First-principles data

r2SCAN+rVV10 run on monoclinic ZrTiCoNiGe2 in Pm, monoclinic finished: computed bandgap energy = 0.00 eV
HSE run on NbRu5Al4 in P4/mmm, (110) surface, 4.3 Å film finished: average DOS within approximately ±0.2 eV of the Fermi level = 0.658 states/eV per atom
r2SCAN+rVV10 run on tetragonal La2NiN2 in I4/mmm, tetragonal (remark: doubtful: the average over energy may be far from the value at the Fermi level itself, and can even change the other way) finished: average DOS within approximately ±0.4 eV of the Fermi level = 0.373 states/eV per atom
HSE run on hexagonal HfCuZn (10-10) in P-62m, hexagonal, t_film = 17.5 Å (remark: doubtful: it includes the strain energy of another functional's geometry) finished: surface energy = 2.25 J/m^2
GGA-PBEsol run on trigonal Sn2Ge3C in P3m1, trigonal finished: ΔHf = 0.41 eV/atom
GGA-PBEsol run on tetragonal Cs2AgPbBrCl5 in I4, tetragonal finished: ΔHf = -1.35 eV/atom
HSE run on orthorhombic TiV2Si6 (001) in C222, orthorhombic, t_film = 12.8 Å (remark: doubtful: it includes the strain energy of another functional's geometry) finished: surface energy = 2.49 J/m^2
r2SCAN+rVV10 run on monoclinic Sr2Mn2SnO8 (110) in C2/m, monoclinic, t_film = 5.2 Å finished: electron affinity = 3.32 eV
HSE run on triclinic Hf9Zr3N5F in P1, triclinic, large pair separation (remark: doubtful: it includes the strain energy of another functional's geometry) finished: energy of the pair relative to the two isolated defects = -0.057 eV
MACE-MPA-0 (machine-learned potential) run on monoclinic Sc3NO3 (010) in P2_1/m, monoclinic, t_film = 7.8 Å finished: surface energy = 1.72 J/m^2
AM05 run on Nb2Au, film, in (100) orientation,, thickness ~8 Å, Ta replacing the outermost Nb atoms finished: average DOS within approximately ±0.2 eV of the Fermi level = 0.774 states/eV per atom
WC run on Sc4TiSb5 in I4/mmm, (110) surface, 11.5 Å film finished: E_vac − EF = 4.05 eV
HISS+SOC run on tetragonal Zn3SSe2 (100) in I-4m2, tetragonal, t_film = 5.9 Å finished: electron affinity = 3.21 eV
GGA-PBEsol run on Cd2SnSiP4 in I-4 finished: computed bandgap energy = 1.15 eV
GGA-PBEsol run on TaNb3As2P2 in C2, Pb substituting for As (site 2 of 2), 1 in 8 finished: average DOS within approximately ±0.4 eV of the Fermi level = 0.363 states/eV per atom
r2SCAN+SOC run on PtAg3 in C2/m, (010) surface, 5.7 Å film finished: E_vac − EF = 4.36 eV
MS0 run on Pt2PdSe6 in P-31m finished: average DOS within approximately ±0.2 eV of the Fermi level = 0.223 states/eV per atom
GGA-PBEsol run on monoclinic Ru2Rh3Pt2 in C2/m, monoclinic finished: atomic volume = 13.9 A^3/atom
GGA-PBEsol run on SrGd2O4 in Fd-3m, Pb substituting for Sr, 1 in 4 finished: total spin magnetic moment of the cell = 56 μ_B, largest local spin magnetic moment μ_spin = 6.851 μ_B
GGA-PBEsol run on Ta10W8CoRu in I4/mmm finished: atomic volume = 16.2 A^3/atom
HSE run on Y3AlO6 in Cmc21, Co substituting for Al, 1 in 4 finished: substitution energy = 4.64 eV
r²SCAN run on SrRu2P2 in I4/mmm, neutral B interstitial, 25-atom cell finished: maximum host-atom displacement = 0.079 Å
r²SCAN run on FeRhAl2 in P4/mmm finished: net spin moment = 0.09 μ_B/atom
N12 run on monoclinic Ti2TaNbO8 in Cm, monoclinic finished: average DOS within approximately ±0.4 eV of the Fermi level = 0.614 states/eV per atom
r²SCAN run on monoclinic Cd4Pt4SiGe3 in Pm, monoclinic finished: average DOS within approximately ±0.4 eV of the Fermi level = 0.305 states/eV per atom, alloy formation enthalpy from the Pnma parent compounds CdPtSi and CdPtGe = -1.955 meV per atom
r²SCAN run on HfMoN in P4/nmm, O substituting for N, 1 in 8 finished: substitution energy = -1.70 eV
HSE run on BaMg2Si2 in I4/mmm finished: computed bandgap energy = 0.00 eV
r2SCAN+SOC run on monoclinic CuBSSe in Cc, monoclinic finished: computed minimum direct band gap = 1.634 eV
r²SCAN run on orthorhombic La2Te3MoO12 in Pnma, orthorhombic, point defect Sb_Te (6-fold site), substitution level 1/12 (remark: doubtful: differences from other cells or methods may come from unequal k-meshes, smearings or other settings) finished: largest local spin magnetic moment μ_spin = 0.170 μ_B
r²SCAN run on cubic AgTlGeF6 in F-43m, cubic, point defect Ge_Ag^{0}, 36-atom simulation cell finished: mean outward displacement of first-shell atoms from the defect site = -0.040 Å, maximum host-atom displacement = 0.084 Å
SevenNet-l3i5 (machine-learned potential) run on chalcopyrite zinc tin diphosphide, point defect Ti_Zn, substitution level 1/8 finished: substitution energy = -0.97 eV
vdW-DF2 run on cubic Cs2RbGaF6 in Fm-3m, cubic, point defect Se_F, substitution level 1/18 finished: computed max. energy gap near EF = 3.267 eV, computed occupied-unoccupied gap = 0.000 eV